Calculated properties

Crystal & Case & Method & Remark & a$_{iso}$(³⁵Cl) [MHz] & Anisotropic HFCC b for ³⁵Cl (A∥ = a$_{iso}$ + 2b) [MHz] \\
\hline
monoclinic zirconia & chlorine incorporated on the oxygen sublattice neighboring tantalum incorporated on the zirconium sublattice ($\mathrm{Cl_{O}}$–$\mathrm{Ta_{Zr}}$), charge -1, spin 1/2, on the O site with 3 Zr at a mean 2.09 Å, about C1 symmetry, nucleus: Cl with 1 Ta at 2.39 Å, 2 Zr at 2.45 to 2.60 Å and 3 O at 2.62 to 2.73 Å, part of the defect, 2.39 Å from the atom with the most spin & r2SCAN on HSE06 geometries & this charge is never the stable one; the isotropic part lacks core polarization; in a test radical the isotropic part was over 25% off the all-electron value & 2.31 & -0.66 \\